Calculated properties

1. C₃₂H₃₄N₂O₂S₂ [P1̄]: rVV10 (remark: doubtful: the cell isn't fully relaxed) computed Eg 0.67 eV
2. Sc₅IrIn₄ [P4/mmm]: SCAN+rVV10 computed Eg 0.00 eV
3. C₈H₈N₂O₂ [C2/c], at a pressure of 3 GPa: r2SCAN+D3(BJ) computed Eg 2.48 eV
4. CrPdP [P6̄2m], moments aligned in the same direction: r2SCAN computed Eg 0.00 eV
5. Mo3PtS4Te4 [P2/m]: r2SCAN+rVV10 computed Eg 0.00 eV
6. CoPt3 [Pm-3m], spins up-up-down-down: LDA computed Eg 0.00 eV
7. Sr₂TeSeV₄O₁₆ [C2/m]: ωB97X computed Eg 7.18 eV
8. Hf₂MoC₂N [Imm2]: HSE06 computed Eg 0.00 eV